Calculated properties

formula  symmetry  case  method  remark  result
Hf$_4$FeSi  P4/mcc, no. 124  (101) slab, 4.1 Å thick film  LDA  -  work function 3.54 eV
EuAgSeF  -  (101)-oriented slab, with a thickness of about 11 Å  GGA-PBEsol  -  density of states within about 0.2 eV of the Fermi level 2.494 states/eV per atom; spin polarisation near the Fermi level 98.47 %; largest spin moment on one atom 6.721 μB
ScInAlN$_3$  P2/m, no. 10  point defect $\mathrm{Si_{Al}}$, 1 of 4 replaced  GGA-PBEsol  -  substitution energy 1.92 eV
K2TlVSe4  I-42m  (001) surface, 15.3 Å film  r²SCAN  -  electron affinity 4.40 eV
RuPtNi$_2$Al$_4$  P4/mmm, no. 123  point defect $\mathrm{Ag_{Pt}}$, 1 of 4 replaced  r2SCAN+SOC  doubtful: it includes the strain energy of another functional's geometry  substitution energy 2.50 eV
KNa$_2$AsS$_4$  I-42m, no. 121  neutral point defect $\mathrm{V_{As}}$, 32-atom host supercell, chemical potentials taken from the elemental phases  AM05  doubtful: it includes the strain energy of another functional's geometry  defect formation energy 4.42 eV
Mg3BN3  P4/mmm  Ni substituting for B, 1 in 4  HSE  -  calculated gap between filled and empty levels 0.000 eV; net spin moment of the cell 1 μB; largest spin moment on one atom 1.256 μB
Zr$_3$In  -  (0001)-oriented slab, around 10 angstroms thick, outermost indium swapped out for tin  HSE  -  work function 4.09 eV
Y3CuSnSeS6  P1  middle pair  OFR2  -  calculated widest gap near the Fermi level 1.663 eV; calculated gap between filled and empty levels 1.663 eV
Pd$_2$Te$_2$SeS  P2$_1$, no. 4  neutral point defect $\mathrm{V_{S}}$, 24-atom supercell  rVV10  -  density of states within about 0.4 eV of the Fermi level 0.502 states/eV per atom
Fe$_5$PtPdNi  Pmm2, no. 25  neutral point defect $\mathrm{V_{Pd}}$, 32-atom supercell  r²SCAN  -  density of states within about 0.4 eV of the Fermi level 0.699 states/eV per atom; spin polarisation near the Fermi level -63.98 %; net spin moment of the cell 65.17 μB; largest spin moment on one atom 3.159 μB
La$_2$BiSbTe$_2$  P-4m2, no. 115  neutral point defect $\mathrm{Te_{i}}$, 24-atom host supercell, chemical potentials taken from the elemental phases  r2SCAN+D3(BJ)-ATM  doubtful  defect formation energy 3.36 eV